Within r2SCAN+rVV10, the band of the scissor of NH2 bonded to Hf and Si (2 modes per cell) at the reacting site after the step N-H* + N-Hf(NH2)3* → (N)2Hf(NH2)2* + NH3 (earlier: HfCl4 binds at N-H and loses Cl as HCl, then NH3 replaces the grafted group's Cl with NH2, releasing HCl (three times)) on β-Si3N4(0001) covered with NH2 (6.0 nm⁻²) and NH (6.0 nm⁻²) (1.5 nm² supercell) (remark: such values missed their lab check in r2SCAN+rVV10; the product may have lower forms) is found to have a harmonic wave number of the lowest-energy mode in the band of 1553 cm-1, a harmonic vibrational frequency of the band's highest mode of 1568 cm-1, a harmonic IR band position for out-of-plane polarization of 1565 cm-1 and a harmonic vibrational wavenumber for polarisation in the surface plane of 1557 cm-1.
Within DFT (r2SCAN), Te on Si's site near the interface of pseudomorphic Si0.75Ge0.25 on Si(001) (2.0 Å into the Si from interface 1, Si coordination 4) (remark: one site in one model; the same calculation in HSE06 missed its lab check) is found to have an effective correlation energy U_eff at charge state +1 of 0.24 eV.
aqueous [Cu(C10H13N2O8)(H2O)]²⁻ (tetrahedral, singlet, ligand bound by 1 amine N and 2 carboxyl O, protonated at amine N; ligand, in any protonation state: ethylenediaminetetraacetate) was studied in B3LYP-D4/C-PCM with 12 explicit outer waters, where its average bond distance between Cu and the carboxyl O of the ligand equals 2.166 angstrom, its avg. d(Cu–N_amine) equals 2.168 angstrom, its mean Cu–O(water) bond distance equals 2.031 angstrom, its number of H-bonds donated to outer-shell waters equals 1 and its number of H-bonds accepted by the solute from the outer waters equals 11.
Within RPBE, adsorbed N2H4 on bare Ni(111) (molecular adsorbate, areal density 1.20 nm⁻²) (remark: the same calculation in r2SCAN+rVV10 missed its lab check) is found to have a ΔE_ads (negative means binding) of -0.48 eV.
Platinum at an interstitial site (Pt_{i}) in α-Al2O3 (space group R-3c) (total magnetization (μB): 0 for q = 0, 1 for q = -1, metastable minimum for q = 0) was studied in hybrid DFT (HSE06) (remark: one charge is never the lowest (negative U); one vibration describes it poorly; from an extrapolated curve; such barriers missed their lab check, and real ones can be far lower), where its classical barrier to electron trapping by the defect in charge state 0, from configuration-coordinate curves equals 0.06 eV and its Marcus electron-capture barrier, q = 0 equals 0.00 eV.
Within G0W0@ωB97X-D3(BJ)//ωB97X-D3(BJ), gaseous Ge(NMe2)2 (name: bis(dimethylamido)germanium) is found to have a binding energy of the occupied level numbered 1 from the HOMO, degenerate sets counted once of 7.9 eV, a binding energy of the occupied level numbered 2 from the HOMO, degenerate sets counted once of 9.0 eV, a binding energy of the occupied level numbered 3 from the HOMO, degenerate sets counted once of 9.1 eV, a binding energy of the occupied level numbered 4 from the HOMO, degenerate sets counted once of 11.6 eV, a binding energy of the occupied level numbered 5 from the HOMO, degenerate sets counted once of 13.0 eV and a binding energy of the occupied level numbered 6 from the HOMO, degenerate sets counted once of 13.8 eV.
Within r2SCAN-D4//rev-vdW-DF2, solid Al2(C5H10N)2(Me)4 (C5H10N has SMILES [NH-]C1CCCC1) (molecular crystal, P41212, Z = 4 (primitive cell)) (remark: the same calculation in rev-vdW-DF2 missed its lab check on differences between like compounds; melting and decomposition are ignored; this method overstates metal-organics' vapor pressures, on average over tenfold) is found to have a log10 of the vapor pressure in Pa at 25 °C of -1.1, a log10 of the vapor pressure in Pa at 100 °C of 2.7, a log10 of the vapor pressure in Pa at 150 °C of 4.5, a log10 of the vapor pressure in Pa at 200 °C of 5.8 and a T_subl at p_sat = 1 Torr of 360 K.
An added Al atom (bonded to 1 O at 1.82 Å, 1 C at 2.07 Å and 2 Al at 2.74 to 2.78 Å; in the electrode's outer plane) at Al on Ti's site (in the electrode's outer plane) in a stack of monoclinic HfO2(001) sandwiched between Ti3AlC(001) electrodes was studied in LAK ΔSCF on r2SCAN geometries (remark: atoms' shifts narrowly missed their lab check; one small model of the interface; the stack's own moments are left out; the frozen core made Al's shifts 12% off in test molecules), where its Al 2p core-electron binding energy (CEBE) minus its mean inside the electrode without the defect equals 1.24 eV.
(Sc, P)-codoped t-Hf0.5Zr0.5O2 (P42/nmc) with dopants on 6.25% and 6.25% of cation sites, respectively (stress-free, Hf14Zr14Sc2P2O64 SQS supercell, one configuration) was studied in DFT (r2SCAN) (remark: not checked against measurements; the tetragonal cell is distorted, and is tetragonal only on average), where its smallest pseudocubic lattice constant equals 5.076 angstrom, its median of the three pseudocubic lattice parameters equals 5.101 angstrom and its longest pseudocubic axis equals 5.197 angstrom.
Within rev-vdW-DF2, an ordered monolayer of the carboxylic acid C7H6O2 (R-COOH → RCOO* + ½ H2, R = phenyl) on bare θ-TaN(0001), ending in Ta (3.84 molecules per nm², 2 per cell) (remark: this kind of calculation missed its lab check; such changes were mostly too negative; a carboxylate has bent over, and binds through its carbon too; a ring has leant over, and binds through its carbons) is found to have a ΔΦ of -1.71 eV.
Within RPBE, Be on Au's site in Au (space group Fm-3m) (remark: the same calculation in PBEsol missed its lab check) is found to have a relaxation volume of -4.6 Å³, a biaxial strain coefficient of the formation energy, (111) plane, tensile strain positive of 20 meV/%, a dE_f/dε for uniaxial stress ∥ [100] (ε > 0 in tension, min. over orientations) of -14 meV/% and a strain derivative of the defect formation energy for uniaxial stress along [100] (tensile strain positive), maximum over defect orientations of 11 meV/%.
Within r2SCAN+rVV10, structurally rearranged OH-functionalized amorphous Ta2O5 that has adsorbed 1.6 HCl molecules per square nanometer (surface unit cell of 1.27 nm²) (remark: from a provisional projection; one patch of a glass that a learned potential made; the starting surface has a lower form) is found to have an initial mean ICOHP of intact O–Ta backbonds, surface O later bonded to 1 added H of -6.59 eV and a final-state average ICOHP of the unbroken back bonds to Ta of surface O atoms having 1 added H neighbours of -4.23 eV.
a wurtzite Al0.67Sc0.33N(0001) film sandwiched between two Mo(110) electrodes under short-circuit boundary conditions (8 cation planes thick, ordered alloy with zigzag chains of the rarer cation, bcc Mo strained to fit the film, abrupt single-domain model, with 1/3 N added for each outermost cation at its top interface, polarized toward the top interface) was studied in LDA on r2SCAN+rVV10 geometries (remark: not checked against measurements), where its out-of-plane internal field E_int in the film (positive if parallel to the polarization) equals 2.7 MV/cm.
An O atom (bonded to 3 In and 1 Zn; 2.93 Å from the defect) at an O vacancy holding two H (charge +2; as one H on metal and a hydroxyl; the missing O was bonded to 2 In and 1 Zn; nearest metals Zn at 1.9 Å, In at 2.3 Å, In at 2.5 Å, Zn at 2.7 Å and In at 3.4 Å) in a-In-Zn-O (cation ratio In:Zn = 5:1) was studied in DFT (r2SCAN) (remark: not checked against measurements; a learned potential made the glass; without the cell's charged background, about 0.2 eV higher per unit of positive charge; with the core hole its sign may differ), where its initial-state chemical shift of the O 1s binding energy from its mean in the defect-free film equals -0.07 eV and its O 1s binding energy shift without final-state effects, relative to the same atom in the absence of the defect equals 0.11 eV.
Within ωB97M-V//ωB97X-D3(BJ), the gas-phase dissociative electron attachment e⁻ + SiF3(hmds) → SiF2(hmds)⁻ + F (hmds: bis(trimethylsilyl)amido) (remark: not checked against measurements) is found to have a thermochemical reaction threshold ΔE(0 K) of 4.95 eV.
Ge on In's site near the interface of amorphous HfO2 on amorphous In3GaZn2O8 (0.7 Å into the amorphous In3GaZn2O8 from interface 2, at a site bonded to 6 O) was studied in hybrid DFT (HSE06) (remark: one site in one model; this method missed its lab check), where its a_iso (73Ge, atom with the most spin, q = 0) equals -924.9 MHz.
An O atom (bonded to 2 Ga and 2 Zn; 2.71 Å from the defect) at interstitial H (charge -1; as H on metal; nearest metals Zn at 1.6 Å, Ga at 1.7 Å, Zn at 3.0 Å, Ga at 3.2 Å and In at 3.3 Å) in amorphous InGaZnO4 (cooled at 3 K/ps) was studied in HSE06 on r2SCAN geometries (remark: such values missed their lab check; a learned potential made the glass; usually not the lowest form at this charge; the sign means little, as η is near 1), where its ¹⁷O quadrupolar coupling constant C_Q equals 2.44 MHz.
An O atom (bonded to 4 In; 3.66 Å from the defect) at interstitial H (charge -1; as a hydroxyl; nearest metals In at 2.5 Å, In at 2.6 Å, In at 2.8 Å, In at 3.0 Å and In at 3.3 Å) in a-In-Ga-O (cation ratio In:Ga = 3:1) was studied in DFT (r2SCAN) (remark: not checked against measurements; a learned potential made the glass; it may ionize in a larger cell; metals trap two of the electrons, and in HSE06 such forms are almost never as stable as charge +1; without the cell's charged background, about 0.2 eV higher per unit of positive charge; with the core hole its sign may differ), where its initial-state chemical shift of the O 1s binding energy from its mean in the defect-free film equals -0.06 eV and its O 1s binding energy shift without final-state effects, relative to the same atom in the absence of the defect equals -0.56 eV.
Within r2SCAN with HSE06 band edges, As on N's site in Al7BN8 (space group Cm) (an ordered alloy, on the 2a site with 1 B + 3 Al neighbours at a mean 1.83 Å, with the pure elements as reservoirs) (remark: not converged with the cell's size; not checked against measurements) is found to have a defect formation energy at mid-gap of 5.41 eV and a ground-state defect charge for E_F − E_V = E_g/2 of 0.00 e.
a single Cl atom adsorbed on Ru(10-10) was studied in transition-state theory on r2SCAN+rVV10 with PBEsol's prefactor (remark: this method missed its lab check on barriers; the slab's magnetism may be an artefact), where its adatom hop rate per path along the easy diffusion direction at 25 °C equals 600000 s⁻¹, its adatom hop rate per path along the easy diffusion direction at 100 °C equals 1.3e+07 s⁻¹, its adatom hop rate per path along the easy diffusion direction at 250 °C equals 4.3e+08 s⁻¹ and its adatom hop rate per path along the easy diffusion direction at 400 °C equals 3e+09 s⁻¹.
Within PBE0-D3(BJ)/SMD//B3LYP-D4, the oxidative attack of Br2 on the Zn–S bond of the Zn(OH)(H2O)2–SH cluster model of ZnS in water (reactants plus 3 explicit H2O, etchant conc. 1 M, multistep oxidative route) (remark: this method missed its lab check; includes the metal's uptake of water; the metal may hold too few waters) is found to have a product-complex free energy at 25 °C, referenced to the free reactants of -127.8 kJ mol⁻¹.
An O atom (bonded to 2 In and 2 Zn; 2.56 Å from the defect) at two interstitial H from a split H2 (charge 0; as one H on metal and a hydroxyl; the metals nearest to either H are Zn at 1.6 Å, Zn at 1.7 Å, Zn at 2.5 Å, Zn at 2.5 Å and In at 2.7 Å) in a-In-Zn-O (cation ratio In:Zn = 1:3) was studied in LAK on r2SCAN geometries (remark: such values missed their lab check; a learned potential made the glass; includes a lasting rearrangement of the glass), where its ¹⁷O quadrupolar coupling constant C_Q equals 5.37 MHz.
Within HSE06 on r2SCAN geometries, an In atom (bonded to 5 O; 2.66 Å from the defect) at interstitial H (charge +1; as a hydroxyl; nearest metals Ga at 2.4 Å, In at 2.6 Å, In at 2.6 Å, In at 2.7 Å and In at 2.9 Å) in amorphous In-Ga oxide (In:Ga = 1:1) (remark: such values missed their lab check, which had only other elements; a learned potential made the glass) is found to have a ¹¹⁵In quadrupolar coupling constant C_Q of -218 MHz.
Within PW6B95-D3(BJ)//ωB97X-D3(BJ), the pre-reaction complex of the gas-phase ligand exchange Ti(CH3)Cl3 + Al(C2H5)3 → Ti(C2H5)Cl3 + Al(C2H5)2(CH3) (2S+1 = 1) (remark: not checked against measurements) is found to have an enthalpy relative to the separated reactants at 298 K of -35.8 kJ mol⁻¹.
antipolar orthorhombic (Pbca) ZrO2 with Al on 12.5% of the cation sites and compensating vacancies on 3.12% of the O sites (clamped to the polar phase's (111) plane at +2% biaxial strain, in its own lowest orientation, one quasi-random Zr28Al4O62 cell) was studied in DFT-PBEsol (remark: not checked against measurements; the polar phase is strongly distorted; the antipolar phase is strongly distorted), where its energy difference from the polar Pca2_1 film, E − E_film(Pca2_1) equals 32.0 meV per formula unit.
Within RPBE//rev-vdW-DF2, the reaction Si3H8* → SiH3SiH2SiH2* + H* on Si-terminated PtSi(011) (axes b < a < c) precovered with 15.8 Si per nm² (1.58 nm² cell) (remark: the surface itself rearranges; the layer rearranges into a lower form than its reference; an adsorbed state may be short-lived; the search may have missed a lower arrangement of the layer) is found to have a reverse barrier height, E_b,rev, from products at infinite separation on the surface of 1.93 eV.
Within r2SCAN+rVV10//rev-vdW-DF2, the surface reaction HCOOH* → CHOH* + O* over Ir(211) in the presence of 1.6 adsorbed acac groups per nm² (1.82 nm² cell, acac: acetylacetonate) (remark: not checked against measurements; the layer rearranges into a lower form than its reference; the layer has a lower arrangement that the search missed; the search may have missed a lower arrangement of the layer) is found to have an energy of reaction with all species adsorbed separately of -0.71 eV.
An O atom (bonded to 2 In and 1 Ga; 2.81 Å from the defect) at an O vacancy (charge 0; the missing O was bonded to 2 In and 2 Ga; nearest metals In at 1.8 Å, Ga at 2.1 Å, Ga at 2.1 Å, In at 2.6 Å and Ga at 3.3 Å) in a-In-Ga-O (cation ratio In:Ga = 1:2) was studied in HSE06 on r2SCAN geometries (remark: such values missed their lab check; a learned potential made the glass), where its ¹⁷O quadrupolar coupling constant C_Q equals 4.60 MHz.
Within RPBE at r2SCAN's lattice, C on Si's site next to vanadium (V, which isn't a vacancy) on Si's site in 4H-SiC (space group P63mc) (4H polytype, charge 0, C1 symmetry) is found to have an interatomic distance d_C–C from the defect C, averaged over 4 adjacent C atoms (single-k-point calculation, 96-site supercell) of 1.656 angstrom.
A surface O atom (bonded to Zr, and to Zr of the adsorbate; 0.6 Å above the adsorbate-free surface's top heavy atom) beside the adsorbed product of the step (O)2Zr(NEtMe)2* + H2O → (O)2Zr(NEtMe)(OH)* + HNEtMe (earlier: Zr(NEtMe)4 binds at O-H and loses NEtMe as HNEtMe, then the grafted group loses NEtMe as HNEtMe to another O-H) on (-111)-oriented monoclinic ZrO2 after surface hydroxylation (4.5 × 10¹⁴ OH/cm² in bridging sites) (θ = 0.75 nm⁻²) was studied in PBEsol ΔSCF on r2SCAN+rVV10 geometries (remark: its lab check passed, but had no case like this; the product may have lower forms), where its binding energy E_b of the oxygen 1s level with respect to the vacuum level of the surface without adsorbates (calibrated to one measured line) equals 533.96 eV and its XPS chemical shift of O 1s from the substrate component equals -0.87 eV.
A nickel atom occupying an yttrium lattice site (Ni_{Y}) in cubic O3Y2 (Y site, CN = 6 (O), d_avg = 2.28 Å, M = 0 μB (q = +1), 1 μB (q = 0)) was studied in DFT (r2SCAN) (remark: a lower electronic state was found; such values missed their lab check), where its Franck–Condon relaxation energy in charge state +1 after a vertical transition from charge state 0 equals 1.15 eV, its Huang–Rhys factor in charge state +1, starting from the geometry of charge state 0 equals 25, its 1D effective phonon energy ħΩ, charge +1, +1/0 CCD equals 41 meV, its Franck–Condon relaxation energy in charge state 0 after a vertical transition from charge state +1 equals 1.21 eV, its Huang–Rhys factor in charge state 0, starting from the geometry of charge state +1 equals 32 and its 1D effective phonon energy ħΩ, charge 0, +1/0 CCD equals 33 meV.
ion-pair production in the gas phase (e + Cr(CO)5(NH3) → NH3⁺ + Cr(CO)5⁻ + e) was studied in ωB97M-V//ωB97X-D3(BJ) (remark: not checked against measurements), where its thermochemical reaction threshold ΔE(0 K) equals 9.37 eV.